DFT results

We ran r2SCAN with spin–orbit coupling on GaO6SbSr2 [Fm-3m] and found that its valence split off energy is 0.019 eV, its valence spin splitting is 0.00 meV, its valence spin splitting coefficient α is 0.00 eV Å, its conduction spin splitting is 0.00 meV and its conduction spin splitting coefficient α is 0.00 eV Å.

When ordered Ba0.8Ca0.2S [R-3m] is calculated with r2SCAN with spin–orbit coupling, the valence split off energy is 0.12 eV, the valence spin splitting is 0.00 meV, the valence spin splitting coefficient α is 0.00 eV Å, the conduction spin splitting is 0.00 meV and the conduction spin splitting coefficient α is 0.00 eV Å.

We ran r2SCAN with spin–orbit coupling on elpasolite AlF6NaRb2 and found that its valence split off energy is 0.032 eV, its valence spin splitting is 0.00 meV, its valence spin splitting coefficient α is 0.00 eV Å, its conduction spin splitting is 0.00 meV and its conduction spin splitting coefficient α is 0.00 eV Å.

When Se3Y2 [Fddd] is calculated with r2SCAN with spin–orbit coupling, the valence split off energy is 0.42 eV, the valence spin splitting is 0.00 meV, the valence spin splitting coefficient α is 0.00 eV Å, the conduction spin splitting is 0.00 meV and the conduction spin splitting coefficient α is 0.00 eV Å.

When NbRb3Se4 [I-43m] is calculated with r2SCAN with spin–orbit coupling, the valence split off energy is 0.18 eV, the valence spin splitting is 0.00 meV and the conduction spin splitting is 0.00 meV.

When chalcopyrite Ga0.5Al0.5P is calculated with r2SCAN with spin–orbit coupling, the valence split off energy is 0.068 eV, the valence spin splitting is 0.00 meV and the conduction spin splitting is 0.00 meV.

When chalcopyrite As2BeSn is calculated with r2SCAN with spin–orbit coupling, the valence split off energy is 0.33 eV, the valence spin splitting is 1 meV, the valence spin splitting coefficient α is 0.11 eV Å and the conduction spin splitting is 1 meV.

We ran r2SCAN with spin–orbit coupling on SSeTc [F-43m] and found that its valence split off energy is 0.21 eV, its valence spin splitting is 2 meV and its conduction spin splitting is 0.00 meV.

We ran r2SCAN with spin–orbit coupling on PbFCl-type FLaS and found that its valence split off energy is 0.16 eV, its valence spin splitting is 0.00 meV, its valence spin splitting coefficient α is 0.00 eV Å, its conduction spin splitting is 0.00 meV and its conduction spin splitting coefficient α is 0.00 eV Å.

We ran r2SCAN with spin–orbit coupling on half-Heusler GeHfPt and found that its valence split off energy is 0.60 eV, its valence spin splitting is 24 meV, its conduction spin splitting is 6 meV and its conduction spin splitting coefficient α is 0.14 eV Å.

When CoGeMnTi [F-43m] is calculated with r2SCAN with spin–orbit coupling, the valence split off energy is 0.023 eV, the valence spin splitting is 0.00 meV and the conduction spin splitting is 0.00 meV.

We ran r2SCAN with spin–orbit coupling on TiMnRhGe [F-43m] and found that its valence split off energy is 0.003 eV, its valence spin splitting is 0.00 meV, its conduction spin splitting is 4 meV and its conduction spin splitting coefficient α is 0.08 eV Å.

When AlFeIrTi [F-43m] is calculated with r2SCAN with spin–orbit coupling, the valence split off energy is 0.14 eV, the valence spin splitting is 14 meV, the conduction spin splitting is 0.00 meV and the conduction spin splitting coefficient α is 0.11 eV Å.

We ran r2SCAN with spin–orbit coupling on AgIn5Se8 [C2] and found that its valence split off energy is 0.19 eV, its valence spin splitting is 0.00 meV, its valence spin splitting coefficient α is 0.10 eV Å, its conduction spin splitting is 0.00 meV and its conduction spin splitting coefficient α is 0.10 eV Å.

We ran r2SCAN with spin–orbit coupling on BrCaCl [P3m1] and found that its valence split off energy is 0.43 eV, its valence spin splitting is 18 meV, its valence spin splitting coefficient α is 0.20 eV Å and its conduction spin splitting is 0.00 meV.

When Ba2HgAsP [Cmc21] is calculated with r2SCAN with spin–orbit coupling, the valence split off energy is 0.14 eV, the valence spin splitting is 0.00 meV, the valence spin splitting coefficient α is 0.26 eV Å, the conduction spin splitting is 7 meV and the conduction spin splitting coefficient α is 0.36 eV Å.